HfIn2 (space group I41/amd), (001) surface, 20.1 Å film by WC => work function 3.72 eV
Zr2TiS3Se3 (space group Cm), sheet, 1 layer by r2SCAN+rVV10+SOC => theoretical smallest direct gap 0.462 eV